When the (110) surface of CsO (#64) (10.6 Å thick film) is calculated with r²SCAN+D4, the electron affinity (EA) is 0.46 eV.
We ran hybrid DFT (HSE06) on the (110) surface of BeGeSb2 (#122) (4.1 Å thick film) and found that its electron affinity (EA) is 4.28 eV.
We ran DFT (PBEsol) on the (010) surface of Ca2ZrSnS6 (#14) (7.0 Å thick film) and found that its electron affinity (EA) is 4.63 eV.
When the (010) surface of TlHfS2F (#11) (7.3 Å thick film) is calculated with hybrid DFT (HSE06), the electron affinity (EA) is 3.18 eV.